formula  case  theory  weight of Te-centered 5p orbitals in the vertical-ionization hole orbital [%]  weight of O-centered 2p orbitals in the vertical-ionization hole orbital [%]  weight of Cl-centered 3p orbitals in the vertical-ionization hole orbital [%]  RMS radius of the orbital vacated by vertical ionization [Å]
gaseous TeOCl  name: chlorooxotellurium  ωB97M-V//ωB97X-D3(BJ)  60  30  8  1.7